Computed values

With DFT-PBEsol, we obtain for eta-AuSn<sub>4</sub> [No. 68] an average DOS within approximately ±0.2 eV of the Fermi level of 0.443 states/eV per atom. With DFT-r2SCAN, we obtain for the (110) surface of Li<sub>2</sub>CaGe [No. 225] (film thickness 11.6 Å) an average DOS within approximately ±0.2 eV of the Fermi level of 0.192 states/eV per atom. With DFT-PBEsol, we obtain for the (11-20) surface of RhPd<sub>2</sub>In<sub>6</sub> [No. 164] (film thickness 8.9 Å) (remark: doubtful) an average DOS within approximately ±0.2 eV of the Fermi level of 0.491 states/eV per atom. Calculations on the (100) surface of LaRuCoB<sub>2</sub> [No. 119] (film thickness 7.5 Å) with r2SCAN+rVV10 yield an average DOS within approximately ±0.2 eV of the Fermi level of 0.488 states/eV per atom. With r2SCAN+rVV10, we obtain for the (100) surface of ZrMo<sub>4</sub> [No. 87] (film thickness 7.2 Å) an average DOS within approximately ±0.2 eV of the Fermi level of 0.822 states/eV per atom. Calculations on the (11-20) surface of SrPtGa [P-6m2] (4.3 Å film) with DFT-HSE06 (remark: doubtful) yield an average DOS within approximately ±0.2 eV of the Fermi level of 0.372 states/eV per atom. With HSE12, we obtain for Ti<sub>4</sub>SnBiN<sub>2</sub> [No. 187] an average DOS within approximately ±0.2 eV of the Fermi level of 0.404 states/eV per atom. With DFT-PBEsol, we obtain for the (001) surface of orthorhombic SmVO<sub>3</sub> (film thickness 5.4 Å) an average DOS within approximately ±0.2 eV of the Fermi level of 1.650 states/eV per atom, a spin polarization around the Fermi energy of 99.18 % and a maximum local spin moment of 5.321 μB. Calculations on a (001) thin film of LaIrGe<sub>2</sub> (~9 Å thick) with BLYP yield an average DOS within approximately ±0.2 eV of the Fermi level of 0.628 states/eV per atom. Calculations on the (100) surface of TiAlN [No. 119] (film thickness 8.3 Å) with rMS-RPBEl yield an average DOS within approximately ±0.2 eV of the Fermi level of 0.579 states/eV per atom. Calculations on the (110) surface of Hf<sub>2</sub>AgCu [No. 99] (film thickness 9.4 Å) with r2SCAN+SOC yield an average DOS within approximately ±0.2 eV of the Fermi level of 0.601 states/eV per atom. Calculations on Ag5Al4 [I4/mmm] with DFT (LDA) yield an average DOS within approximately ±0.2 eV of the Fermi level of 0.353 states/eV per atom. With DFT-r2SCAN, we obtain for CrIr [Cmmm] an average DOS within approximately ±0.2 eV of the Fermi level of 0.924 states/eV per atom and an average v<sub>F</sub> of 2.955 10⁵ m/s. With MVS, we obtain for the (100) surface of BaNiAuP [No. 129] (film thickness 7.7 Å) an average DOS within approximately ±0.2 eV of the Fermi level of 0.708 states/eV per atom. With DFT-HSE06, we obtain for the (010) surface of Ti<sub>3</sub>Ir<sub>2</sub>CuGaAl<sub>2</sub> [No. 38] (film thickness 18.6 Å) an average DOS within approximately ±0.2 eV of the Fermi level of 0.373 states/eV per atom. Calculations on ZrOsAs [No. 189] with GAM yield an average DOS within approximately ±0.2 eV of the Fermi level of 0.613 states/eV per atom. Calculations on MnRuCoSi [No. 216] with DFT-r2SCAN yield an average DOS within approximately ±0.2 eV of the Fermi level of 0.461 states/eV per atom, an average v<sub>F</sub> of 1.801 10⁵ m/s, a spin polarization around the Fermi energy of 86.77 % and a maximum local spin moment of 3.136 μB. With DFT-HSE06, we obtain for the (001) surface of Ti5VGa6 [Immm] (11.7 Å film) an average DOS within approximately ±0.2 eV of the Fermi level of 0.477 states/eV per atom. With WC, we obtain for AuAg [P-6m2] an average DOS within approximately ±0.2 eV of the Fermi level of 0.288 states/eV per atom and an average v<sub>F</sub> of 12.99 10⁵ m/s. With DFT-r2SCAN, we obtain for a (110) thin film of Sr<sub>2</sub>MgAu (~8 Å thick, indexed on the ordered crystal's axes, outermost Au replaced by Ag) (remark: doubtful) an average DOS within approximately ±0.2 eV of the Fermi level of 0.888 states/eV per atom. Calculations on FeCo<sub>4</sub>Al<sub>3</sub> [No. 123] with PBEsol+SOC yield an average DOS within approximately ±0.2 eV of the Fermi level of 0.457 states/eV per atom, a maximum local spin moment of 2.765 μB and a maximum absolute site-resolved orbital moment m<sub>orb</sub> of 0.049 μB. With DFT-r2SCAN, we obtain for a (001) film of V2W5 (about 14 Å thick ({310} on the underlying cubic axes), with Ta for the outermost W) an average DOS within approximately ±0.2 eV of the Fermi level of 0.744 states/eV per atom. Calculations on the (100) surface of U<sub>2</sub>TlSe<sub>6</sub> [No. 71] (film thickness 3.9 Å) with PBEsol+SOC yield an average DOS within approximately ±0.2 eV of the Fermi level of 1.184 states/eV per atom, a maximum local spin moment of 1.695 μB and a maximum absolute site-resolved orbital moment m<sub>orb</sub> of 1.544 μB. Calculations on the (110) surface of CaLa<sub>5</sub> [No. 123] (film thickness 7.7 Å) with HSEsol (remark: doubtful) yield an average DOS within approximately ±0.2 eV of the Fermi level of 1.195 states/eV per atom. With DFT-HSE06, we obtain for the (110) surface of Zr<sub>2</sub>Ta<sub>2</sub>Rh [No. 139] (film thickness 7.0 Å) an average DOS within approximately ±0.2 eV of the Fermi level of 0.670 states/eV per atom. Calculations on the (010) surface of Ca3Cu4Si2 [C2/m] (8.0 Å film) with AM05 yield an average DOS within approximately ±0.2 eV of the Fermi level of 0.607 states/eV per atom. Calculations on the (110) surface of AgCu5 [P4/mmm] (3.7 Å film) with r2SCAN+SOC yield an average DOS within approximately ±0.2 eV of the Fermi level of 0.292 states/eV per atom. With DFT-HSE06, we obtain for the (001) surface of Au<sub>6</sub>Cu<sub>5</sub>In [No. 10] (film thickness 13.3 Å) an average DOS within approximately ±0.2 eV of the Fermi level of 0.213 states/eV per atom. Calculations on EuCd<sub>2</sub>Sb<sub>2</sub> [No. 164] with DFT-r2SCAN yield an average DOS within approximately ±0.2 eV of the Fermi level of 0.362 states/eV per atom, a spin polarization around the Fermi energy of 93.60 % and a maximum local spin moment of 6.571 μB. With DFT-HSE06, we obtain for a (100) thin film of CrRh<sub>8</sub> (around 8 Å thick, {110} surface in the parent cubic setting, substitutional Ir on the outermost Rh sites) an average DOS within approximately ±0.2 eV of the Fermi level of 0.899 states/eV per atom. Calculations on the (11-20) surface of VPdS<sub>2</sub> [No. 187] (film thickness 4.6 Å) with HSEsol yield an average DOS within approximately ±0.2 eV of the Fermi level of 0.438 states/eV per atom. Calculations on the (110) surface of PdAgZnIn [F-43m] (4.5 Å film) with DFT-r2SCAN yield an average DOS within approximately ±0.2 eV of the Fermi level of 0.458 states/eV per atom.